Simulation summary

orthorhombic RhSi [Pnma], one I atom captured by the Si monovacancy, I next to 6 Rh and 4 Si / PBEsol on rescaled r2SCAN geometries (remark: not checked against measurements; the lowest interstitial has a host atom off its site, which may take a high barrier to reach; the small cell strains the interstitial, raising its energy) / vacancy trapping energy of interstitial iodine neglecting zero-point energy (positive when trapping is favorable) 5.55 eV / zero-point-corrected vacancy binding energy E_bind of interstitial I (ZPE from r2SCAN, positive when binding is favorable) 5.55 eV
reaction CoCp2(g) + 10 O2(g) → Co(s) + 10 CO2(g) + 5 H2(g) / r2SCAN+rVV10//rev-vdW-DF2 (remark: this method missed its lab check, putting depositions too far uphill) / E_elec(products) − E_elec(reactants) -40.23 eV / Gibbs free energy change at 200 °C for gaseous reactants and products each at 1 bar -42.67 eV / Gibbs free energy change at 300 °C for gaseous reactants and products each at 1 bar -43.06 eV / Gibbs free energy change at 400 °C for gaseous reactants and products each at 1 bar -43.48 eV
surface reaction SiICH3* → SiCH3* + I* over ZrSi2(021), Si-terminated, axes c < a < b / rev-vdW-DF2 / stretched Si-I bond length in the TS geometry (bond breaking) 2.91 Å / imaginary frequency of the transition state (magnitude, rigid slab) 45 cm⁻¹ / Bader charge on the adsorbate in the transition state (net) -0.36 e / zero-point energy correction to the forward activation energy -0.01 eV
intergranular diffusion of C along the Σ9 (221)[1-10] symmetric tilt boundary in fcc Au / r2SCAN (remark: this method missed its lab check) / C interstitial migration barrier along [1-10] 0.43 eV / C interstitial migration barrier along [11-4] 0.70 eV
intermediate in the aqueous cleavage of the Si-O bond of Si(OH)3-OC(O)CH3 (a cluster model of deposited SiO2) by HF with H3O⁺, 3 further explicit waters, etchant at 1 mol/L, its parts already together, associative path; at this point: adduct / B3LYP-D4/C-PCM / silicon–oxygen separation along the bond to the leaving group 1.885 Å / interatomic distance between Si and F in the new bond 1.686 Å / ∠(new bond, bond to LG) 176 °
amorphous In-Ga-Zn-O (In:Ga:Zn = 3:1:1), O atom (of a hydroxyl; neighbours Zn at 1.98 Å (which has 4 O), In at 2.10 Å (5 O); H at 0.973 Å; 0.97 Å from the defect) at interstitial H (charge +1; as a hydroxyl; nearest metals Zn at 2.4 Å, In at 2.6 Å, In at 2.7 Å, In at 2.8 Å and In at 3.4 Å), 1 eV broadening, energy scale calibrated to ZnO's measured peak / r2SCAN with a full core hole (remark: such values missed their lab check; a learned potential made the glass) / E_onset (O K-edge, σ = 0.25 Mb) 533.47 eV / center of mass of the O K-edge XAS spectrum between 528 and 548 eV 539.28 eV / O K-edge absorption peak energy (single peak) 536.6 eV
Al7BN8 [Cm], interstitial Ti, an ordered alloy / G₀W₀@r2SCAN + r2SCAN relaxation energies (remark: a lower state may be missing; less sure for a partly filled d or f shell; a charge may not be stable; the host's gap may be too narrow; not converged with the cell's size; not checked against measurements) / (-/2-) defect level above the top of the valence band 4.04 eV
F-covered bixbyite Y2O3(111) with 3.1 F atoms per nm², top Y atom (originally bonded to 3 O and 3 F) carrying 3 NMe2 (the surface has 3 F fewer), 1.94 nm² cell / r2SCAN+rVV10 (remark: a state may be metastable) / Bader partial charge on the yttrium atom 2.18 e / total Bader charge on the ligands -2.32 e / outward displacement of the Y atom 0.24 Å / shortest bond distance from the Y atom to the surface 2.19 Å / Nb(Y–surface), remaining 3
a-InGaO (In:Ga = 1:5), O atom (bonded to 3 Ga at 1.80 to 2.10 Å), defect-free, quenched sample 4 / LAK on r2SCAN geometries (remark: such values missed their lab check; a learned potential made the glass; the sign means little, as η is near 1) / ¹⁷O C_Q 4.53 MHz
perovskite-structured KNbO3, (111) film at +2% biaxial strain, space group Cm / r2SCAN+rVV10 (remark: not checked against measurements) / effective coordination number (ECoN) of Nb 5 / largest niobium shift from the ideal position 0.22 Å / largest oxygen shift from the ideal position 0.02 Å
4H-SiC [P63mc], Al on Si's site next to F on C's site, 4H polytype, charge +1, spin 1/2, on the hexagonal site of Si and the quasi-cubic site of C, about Cs symmetry, nucleus: Al with 3 C at 1.93 to 1.95 Å and 1 F at 1.95 Å, part of the defect, 3.43 Å from the atom with the most spin / HSE06 (remark: this charge is never the stable one; the isotropic part lacks core polarization) / isotropic hyperfine parameter a for ²⁷Al 6.64 MHz / ²⁷Al dipolar hyperfine coupling b (A∥ = a_iso + 2b) 3.11 MHz
vitreous Al2SiO5, reaction Al-O + H2 → Al-H + H-O of one molecule with one Al-O bond, at one 1.92 Å bond picked for a low transition state, with the attacked Al bonded to 5 O, and the leaving O to 3 Al at angles of 124° and 127° to the bond / r2SCAN on r2SCAN+rVV10 geometries (remark: the same calculation in r2SCAN+rVV10 missed its lab check on reaction energies; a learned potential made the glass; the search is unsure in glasses with a metal) / ΔEr with respect to the isolated gas molecule and the empty glass host (exothermic if < 0) 0.62 eV